Calculated properties

1. 4H-SiC, complex formed by Si-site Al and Si-site vanadium, 4H polytype, charge -1, spin 1/2, on the hexagonal site of Si and the quasi-cubic site of Si, about Cs symmetry, nucleus: Si with 4 C at 1.84 to 1.90 Å, 3.11 Å from the atom with the most spin, mean of 2 alike: DFT-HSE06 (remark: the isotropic part lacks core polarization) ²⁹Si HFC Axx (principal value of smallest magnitude) -24.8 MHz, ²⁹Si A-tensor principal component of second-largest magnitude -25.2 MHz, ²⁹Si A-tensor eigenvalue of greatest magnitude -29.9 MHz
2. Si, complex formed by substitutional Au and interstitial Na, charge +1, spin 1/2, about Cs symmetry, nucleus: Si with 4 Si at 2.33 to 2.36 Å, 2.33 Å from the atom with the most spin, mean of 2 alike: DFT-HSE06 (remark: the ground state is unsure; the isotropic part lacks core polarization) ²⁹Si HFC Axx (principal value of smallest magnitude) -1.39 MHz, ²⁹Si A-tensor principal component of second-largest magnitude -2.64 MHz, ²⁹Si A-tensor eigenvalue of greatest magnitude -14.5 MHz